{"compound": "amorphous In-Ga-Zn oxide (In:Ga:Zn = 1:4:1)", "system": "O atom (of a hydroxyl; neighbours In at 2.08 Å (which has 5 O), Ga at 2.13 Å (5 O), In at 2.36 Å (6 O); H at 0.965 Å; 0.97 Å from the defect) at interstitial H (charge -1; as a hydroxyl; nearest metals Ga at 2.5 Å, Ga at 2.7 Å, In at 2.7 Å, In at 2.7 Å and Zn at 2.8 Å)", "method": "HSE06 on r2SCAN geometries", "remark": "such values missed their lab check; a learned potential made the glass; metals trap two of the electrons, and in HSE06 such forms are almost never as stable as charge +1; includes a lasting rearrangement of the glass", "¹⁷O QCC (C_Q) [MHz]": -6.45, "asymmetry ηQ of the quadrupole coupling tensor": 0.66}
{"compound": "amorphous In-Zn-O with In:Zn = 2:1", "system": "O atom (bonded to 4 In; 3.63 Å from the defect) at interstitial H (charge +1; as a hydroxyl; nearest metals Zn at 2.4 Å, In at 2.6 Å, Zn at 2.8 Å, In at 2.9 Å and In at 2.9 Å)", "method": "HSE06 on r2SCAN geometries", "remark": "such values missed their lab check; a learned potential made the glass", "¹⁷O QCC (C_Q) [MHz]": -2.86}
{"compound": "amorphous Ga-Zn-O with Ga:Zn = 1:1", "system": "O atom (bonded to 1 Ga and 2 Zn; to 2 Ga and 1 Zn without the defect; 3.28 Å from the defect) at an O vacancy holding two H (charge 0; as two H on metals; the missing O was bonded to 2 Ga and 1 Zn; nearest metals Ga at 1.8 Å, Zn at 2.0 Å, Zn at 3.0 Å, Zn at 3.1 Å and Ga at 3.2 Å)", "method": "LAK on r2SCAN geometries", "remark": "such values missed their lab check; a learned potential made the glass; includes a lasting rearrangement of the glass", "¹⁷O QCC (C_Q) [MHz]": -4.68}
{"compound": "a-In–Ga–Zn–O with cation ratio In:Ga:Zn = 2:3:1", "system": "O atom (bonded to 2 Ga and 1 Zn at 1.83 to 1.98 Å), pristine structure from quench run 5", "method": "HSE06 on r2SCAN geometries", "remark": "such values missed their lab check; a learned potential made the glass", "¹⁷O QCC (C_Q) [MHz]": 6.32}
{"compound": "amorphous In-Zn oxide (In:Zn = 1:1)", "system": "O atom (bonded to 3 In; 3.26 Å from the defect) at an O vacancy (charge 0; the missing O was bonded to 1 In and 3 Zn; nearest metals In at 1.9 Å, Zn at 2.0 Å, Zn at 2.3 Å, Zn at 2.4 Å and In at 2.9 Å)", "method": "HSE06 on r2SCAN geometries", "remark": "such values missed their lab check; a learned potential made the glass; it may ionize in a larger cell", "¹⁷O QCC (C_Q) [MHz]": 2.90}
{"compound": "amorphous Ga-Zn oxide (Ga:Zn = 5:1)", "system": "O atom (bonded to 2 Ga and 1 Zn; 2.95 Å from the defect) at interstitial H (charge -1; as H on metal; nearest metals Ga at 1.6 Å, Zn at 2.0 Å, Ga at 3.1 Å, Zn at 3.1 Å and Zn at 3.2 Å)", "method": "HSE06 on r2SCAN geometries", "remark": "such values missed their lab check; a learned potential made the glass; usually not the lowest form at this charge; includes a lasting rearrangement of the glass", "¹⁷O QCC (C_Q) [MHz]": 4.61}
{"compound": "amorphous In-Ga-O with In:Ga = 1:5", "system": "O atom (bonded to 3 Ga at 1.86 to 1.87 Å), pristine structure from quench run 3", "method": "r²SCAN", "remark": "such values missed their lab check; a learned potential made the glass", "¹⁷O QCC (C_Q) [MHz]": 5.98, "asymmetry ηQ of the quadrupole coupling tensor": 0.18}
{"compound": "amorphous Ga2O3", "system": "O atom (bonded to 3 Ga; 3.32 Å from the defect) at an O vacancy (charge +2; the missing O was bonded to 3 Ga; nearest metals Ga at 1.7 Å, Ga at 2.0 Å, Ga at 2.8 Å, Ga at 3.3 Å and Ga at 3.3 Å)", "method": "HSE06 on r2SCAN geometries", "remark": "such values missed their lab check; a learned potential made the glass; includes a lasting rearrangement of the glass", "¹⁷O QCC (C_Q) [MHz]": 5.36}
{"compound": "amorphous In-Zn-O with In:Zn = 5:1", "system": "O atom (neighbours In at 2.17 Å (which has 6 O), In at 2.17 Å (6 O), In at 2.24 Å (6 O), In at 2.30 Å (5 O); 2.86 Å from the defect) at an O vacancy with one H 2.1 Å away (charge -1; as H on metal; the missing O was bonded to 3 In; the metals nearest to the vacant site are In at 1.7 Å, In at 1.8 Å, In at 2.2 Å, In at 3.6 Å and In at 3.9 Å)", "method": "r²SCAN", "remark": "such values missed their lab check; a learned potential made the glass; the structure isn't a minimum in HSE06; metals trap two of the electrons, and in HSE06 such forms are almost never as stable as charge +1", "¹⁷O QCC (C_Q) [MHz]": -2.96, "asymmetry ηQ of the quadrupole coupling tensor": 0.59}
{"compound": "amorphous In-Zn-O with In:Zn = 1:5", "system": "O atom (bonded to 2 In and 2 Zn; 2.75 Å from the defect) at an O vacancy holding one H (charge -1; as H on metal; the missing O was bonded to 1 In and 3 Zn; nearest metals Zn at 1.9 Å, Zn at 2.0 Å, Zn at 2.1 Å, In at 2.6 Å and Zn at 3.1 Å)", "method": "LAK on r2SCAN geometries", "remark": "such values missed their lab check; a learned potential made the glass; metals trap two of the electrons, and in HSE06 such forms are almost never as stable as charge +1", "¹⁷O QCC (C_Q) [MHz]": 1.67}
{"compound": "amorphous In-Zn-O with In:Zn = 1:2", "system": "O atom (bonded to 2 In and 2 Zn at 1.94 to 2.20 Å), pristine structure from quench run 3", "method": "r²SCAN", "remark": "such values missed their lab check; a learned potential made the glass", "¹⁷O QCC (C_Q) [MHz]": -1.60, "asymmetry ηQ of the quadrupole coupling tensor": 0.45}
{"compound": "amorphous In-Ga-Zn oxide (In:Ga:Zn = 3:1:1)", "system": "O atom (bonded to 3 In and 1 Zn; 3.37 Å from the defect) at an O vacancy (charge +2; the missing O was bonded to 3 In and 1 Zn; nearest metals Zn at 2.1 Å, In at 2.3 Å, In at 2.4 Å, In at 2.6 Å and Ga at 3.8 Å)", "method": "HSE06 on r2SCAN geometries", "remark": "such values missed their lab check; a learned potential made the glass", "¹⁷O QCC (C_Q) [MHz]": -2.26}
{"compound": "amorphous In-Ga-O with In:Ga = 2:1", "system": "O atom (bonded to 2 In and 1 Ga at 1.86 to 2.11 Å), pristine structure from quench run 6", "method": "HSE06 on r2SCAN geometries", "remark": "such values missed their lab check; a learned potential made the glass", "¹⁷O QCC (C_Q) [MHz]": 4.90}
{"compound": "amorphous In-Ga-O with In:Ga = 1:2", "system": "O atom (bonded to 1 In and 2 Ga; 2.94 Å from the defect) at an O vacancy holding one H (charge -1; as H on metal; the missing O was bonded to 2 In and 1 Ga; nearest metals In at 1.6 Å, Ga at 1.8 Å, In at 2.5 Å, Ga at 3.1 Å and Ga at 3.3 Å)", "method": "r²SCAN", "remark": "such values missed their lab check; a learned potential made the glass; metals trap two of the electrons, and in HSE06 such forms are almost never as stable as charge +1", "¹⁷O QCC (C_Q) [MHz]": 5.55, "asymmetry ηQ of the quadrupole coupling tensor": 0.21}
{"compound": "amorphous Ga-Zn-O with Ga:Zn = 2:1", "system": "O atom (bonded to 1 Ga and 2 Zn at 1.80 to 1.90 Å), pristine structure from quench run 4", "method": "r²SCAN", "remark": "such values missed their lab check; a learned potential made the glass", "¹⁷O QCC (C_Q) [MHz]": 5.26, "asymmetry ηQ of the quadrupole coupling tensor": 0.78}
{"compound": "amorphous In-Ga-Zn oxide (In:Ga:Zn = 3:2:1)", "system": "O atom (bonded to 1 In, 1 Ga and 2 Zn at 1.83 to 2.29 Å), defect-free, quenched sample 3", "method": "r²SCAN", "remark": "such values missed their lab check; a learned potential made the glass", "¹⁷O QCC (C_Q) [MHz]": -2.65, "asymmetry ηQ of the quadrupole coupling tensor": 0.30}